First-principles data

We ran DFT-PBEsol on SnHg$_2$SeTe$_2$ (P-3m1) and found that its formation energy from the elements is -0.18 eV atom⁻¹. As measured, Al0.5In0.5N (alloy, wurtzite, P63mc) has an optical gap of 2.56 eV (film, sputtered on sapphire, degenerate n-type 10^20-10^21 cm-3, Burstein-Moss shifted). When InAlN$_2$ (P3m1) (+3% uniaxial strain parallel to [0001]) is calculated with DFT-HSE06, the calculated E$_{gap}$ is 1.47 eV.